Computed values

- C (Fd3̄m), As on a lattice site (As_C), q = +1: r²SCAN distance from As to C (the 4 nearest C) 1.77 Å, stretching force constant between As and C (the 4 nearest C) 29.8 eV/Å²